{"compound": "amorphous InGaZnO4 with 6.9 OH per nm²", "system": "reaction O-H* + O-TaCl4* → (O)2TaCl3* + HCl (later ligand exchange; following O-H* + TaCl5 → O-TaCl4* + HCl; the grafted Ta is bonded to one O and one OH of the surface), 1.16 nm² cell", "method": "r2SCAN+rVV10", "remark": "one patch of a glass that a learned potential made; charges from the smooth valence density", "Bader partial charge q of the O reaction center in the transition state [e]": -1.20, "Bader partial charge q of the H reaction center in the transition state [e]": 0.47, "Bader partial charge q of the Ta reaction center in the transition state [e]": 2.69, "Bader partial charge q of the Cl reaction center in the transition state [e]": -0.53}
{"compound": "amorphous SiO2 (4.1 F nm⁻²)", "system": "etch step (*O)3SiF + H(g) → (*O)2SiHF + *O• (H• breaking the Si-O back bond, from the Si side), site with one Si atom initially bonded to one F (1.56 Å) and three O (1.61, 1.62, 1.63 Å), 1.45 nm² surface cell", "method": "r2SCAN+rVV10", "remark": "one patch of a glass that a learned potential made; one site of one small amorphous model; the surface is metastable, as it has a lower form", "q_Bader(O, reacting atom) at the TS [e]": -1.21, "q_Bader(Si, reacting atom) at the TS [e]": 3.27, "q_Bader(H, reacting atom) at the TS [e]": -0.58}